Simulation summary

delafossite CoPdO2 (space group R-3m, #166), +2.4% shear, axes [11-20] and [1-100]
functional: r2SCAN meta-GGA
electron-phonon coupling strength λ: 0.061
electron mean free path at 300 K: 49.06 nm

AuCu2 (space group Cmcm, #63)
functional: r2SCAN meta-GGA
electron-phonon coupling strength λ: 0.203
electron mean free path at 300 K: 25.25 nm

RuSi (space group P21/c, #14)
functional: DFT (PBEsol)
electron-phonon coupling strength λ: 0.419
electron mean free path at 300 K: 4.035 nm

RuCu2 (space group Cmcm)
functional: DFT (PBEsol)
electron-phonon coupling strength λ: 0.298
electron mean free path at 300 K: 4.684 nm

ZrTiW4 (space group F-43m)
functional: DFT (PBEsol)
electron-phonon coupling strength λ: 0.226
electron mean free path at 300 K: 14.08 nm

Al4Co (space group I4/mmm, #139), +3.38% shear, axes [110] and [001]
functional: r2SCAN meta-GGA
electron-phonon coupling strength λ: 0.317
electron mean free path at 300 K: 13.28 nm

W3VN4 (space group Amm2, #38), in the unit cell of TaW3N4
functional: r2SCAN meta-GGA
electron-phonon coupling strength λ: 1.137
electron mean free path at 300 K: 2.350 nm

Au2Ca (space group Imma, #74)
functional: DFT (PBEsol)
electron-phonon coupling strength λ: 0.272
electron mean free path at 300 K: 14.36 nm

Sc3AlC (space group Cmmm), on the lattice of Sc3AlO
functional: DFT (PBEsol)
remark: doubtful
electron-phonon coupling strength λ: 0.282
electron mean free path at 300 K: 3.870 nm

Ba2Cu3P (space group Pmm2)
functional: r2SCAN meta-GGA
electron-phonon coupling strength λ: 0.335
electron mean free path at 300 K: 6.536 nm

IrRh2 (space group Immm)
functional: r2SCAN meta-GGA
electron-phonon coupling strength λ: 0.417
electron mean free path at 300 K: 7.105 nm

Ga2Co (space group P4/mmm, #123), (110) plane strained biaxially by -2%
functional: DFT (PBEsol)
electron-phonon coupling strength λ: 0.357
electron mean free path at 300 K: 11.91 nm